Within DFT (r2SCAN), tetragonal Sc$_5$ZrRh$_4$(110) surface (space group P4/mmm) (slab thickness = 9.0 Å) (remark: doubtful) is found to have a density of electronic states g(E) within roughly 0.2 eV on either side of the Fermi level of 0.730 states/eV per atom.

O3-CoO$_2$ was studied in rVV10, where its density of electronic states g(E) within roughly 0.2 eV on either side of the Fermi level equals 0.845 states/eV per atom, its mean carrier speed at the Fermi energy equals 1.506 10⁵ m/s, its spin polarization near the Fermi level equals -63.85 % and its maximum site-projected spin moment equals 0.662 μ_B.

Within DFT (PBEsol), neutral antisite scandium on the hafnium sublattice (ScHf) (site 2 of 2) in monoclinic Sc$_2$Hf$_3$NbN$_6$ (space group C2/m) (pure-element reservoirs, 36-atom supercell) is found to have an E$_f$ of -0.58 eV.

Mn substituting for Al in GaAlNP (space group Pmn21) (12.5% Mn) was studied in DFT (PBEsol), where its net spin magnetisation per cell equals 3.926 μ_B and its maximum site-projected spin moment equals 2.877 μ_B.